First-principles data

Calculations on AgCuCa₂ (Amm2) with derived from r2SCAN, and from the RPA on the lowest face (on RPBE's orbitals, with r2SCAN's relaxation) yield a Rice–Thomson ratio μb/γ (b = atomic spacing, γ = RPA surface energy) of 8.4.
With derived from r2SCAN, and from the RPA on the lowest face (on RPBE's orbitals, with r2SCAN's relaxation), we obtain for ZnAgSr₂ (Amm2) a Rice–Thomson ratio μb/γ (b = atomic spacing, γ = RPA surface energy) of 7.7.